r²SCAN+rVV10 run on wurtzite Ga0.67Sc0.33N(0001) capacitor with Zr(0001) electrodes under short-circuit boundary conditions, 8 cation monolayers, zigzag-chain minority-cation order, hcp Zr epitaxially strained to the film, single-domain state (remark: this method missed its lab check; an interface reacted; rough, as the potential in the film isn't linear; includes any change in the interface's bonding) finished: effective screening length = -0.013 Å
r²SCAN+rVV10 run on shorted capacitor of polar (Pca21) Hf0.5Zr0.5O2 (001) on Ti-ended TiN(111) and under Nb-ended NbN(111), 8 cation planes thick, ordered alloy, rock-salt TiN and rock-salt NbN strained to fit the film, abrupt single-domain model, polarization counted from cubic fluorite, at the bottom electrode (remark: this method missed its lab check; an electrode reconstructed; includes any change in the interface's bonding) finished: effective screening length = 0.044 Å
r²SCAN+rVV10 run on shorted FeCAP made of (001)-oriented Pca21 Hf0.5Zr0.5O2 and (111)-oriented, titanium-terminated TiN electrodes, 8 cation planes thick, ordered alloy, rock-salt TiN strained to fit the film, abrupt single-domain model, polarization counted from cubic fluorite, with 1/6 O removed for each outermost cation at its top interface, at the bottom electrode (remark: this method missed its lab check; a band edge is near the Fermi level in r2SCAN+rVV10, so carriers may spill into the film; includes any change in the interface's bonding) finished: effective screening length = 0.042 Å